Simulation summary

Within GAM, a neutral vanadium antisite on the Ge site in ordered VMn2Ge0.5Si0.5 (P4/mmm, no. 123) (32-atom supercell, referenced to the pure elements) (remark: doubtful: it includes the strain energy of another functional's geometry) is found to have a defect formation enthalpy ΔH_f of 0.65 eV.
A neutral K vacancy defect (3-fold site) in KSbO3-type potassium bismuthate (60-atom supercell, referenced to the pure elements) was studied in r2SCAN+D4, where its defect formation enthalpy ΔH_f equals 5.02 eV.
A neutral In vacancy defect (site 5 of 5) in ordered In0.625Ga0.375Te0.5Se0.5 (Cm, no. 8) (48-atom supercell, referenced to the pure elements) was studied in r2SCAN+rVV10 (remark: doubtful: it includes the strain energy of another functional's geometry), where its defect formation enthalpy ΔH_f equals 3.42 eV.
Within PET-OMat-S (machine-learned potential), a neutral Te vacancy in Zr2BTe (P63/mmc) (32-atom cell, from the pure elements) is found to have a defect formation enthalpy ΔH_f of 3.11 eV.
A neutral Ti vacancy defect (3-fold site) in Ti8CN4 (R-3m, no. 166) (26-atom supercell, referenced to the pure elements) was studied in r2SCAN, where its defect formation enthalpy ΔH_f equals 2.80 eV.
A neutral Ti-on-Nb antisite in TiNbMoGa (P4mm) (32-atom cell, from the pure elements) was studied in PBEsol, where its defect formation enthalpy ΔH_f equals -0.36 eV.
Within PBEsol, a neutral Al antisite on the Ti site (site 2 of 3) in Ti5TaAl2C4 (P-3m1, no. 164) (48-atom supercell, referenced to the pure elements) is found to have a defect formation enthalpy ΔH_f of 2.06 eV.
A neutral Zn antisite on the Al site (site 2 of 2) in ZnAl2SnO6 (R3, no. 146) (40-atom supercell, referenced to the pure elements) was studied in r2SCAN, where its defect formation enthalpy ΔH_f equals 6.25 eV.